DFT results

Formula, Symmetry, Case, Method, Calculated energy gap between occupied and unoccupied states [eV]
CN, Pnnm, "Ni substituting for N (NiN), sublattice concentration 1/24", TM, 0.989